{"compound": "NiV", "space_group": "P21/m, #11", "system": "+1.6% strain along [010], no Poisson relaxation", "method": "hybrid DFT (HSE06)", "remark": "without LO-TO splitting", "top zone-centre optical mode [cm⁻¹]": 291}
{"compound": "Cs2Mg2SnTe4", "space_group": "C2/m", "method": "DFT (PBEsol)", "remark": "without LO-TO splitting", "top zone-centre optical mode [cm⁻¹]": 284}
{"compound": "Ag2CdSeSiTe3", "space_group": "Cm, #8", "method": "PET-OMat-S (machine-learned potential)", "remark": "without LO-TO splitting", "top zone-centre optical mode [cm⁻¹]": 350}
{"compound": "K2PdH6", "space_group": "Fm-3m", "system": "on the lattice of Rb2PdH6", "method": "DFT (r2SCAN)", "remark": "without LO-TO splitting", "top zone-centre optical mode [cm⁻¹]": 1951}